At the HSE level, a (001) slab of Sr2CuGe2 (strontium copper germanide) in C2/m (film thickness 9.9 Å) shows a density of states within about 0.2 eV of the Fermi level of 0.626 states/eV per atom.
At the r²SCAN level, a (110) slab of intermetallic CoCuAl2 in Fm-3m (film thickness 6.1 Å) shows a density of states within about 0.2 eV of the Fermi level of 0.569 states/eV per atom.
At the LDA level, a (010) film of intermetallic Mg2NiGa3 (roughly 8 angstroms thick, using the ordered phase's crystallographic axes, outermost magnesium atoms replaced by indium) shows a density of states within about 0.2 eV of the Fermi level of 0.377 states/eV per atom.
At the HISS level, a (010) slab of Mn2Co3Si (manganese cobalt silicide) in Cmmm (film thickness 6.0 Å) shows a density of states within about 0.2 eV of the Fermi level of 0.201 states/eV per atom, a spin polarisation near the Fermi level of 52.48 % and a largest spin moment on one atom of 4.084 μB.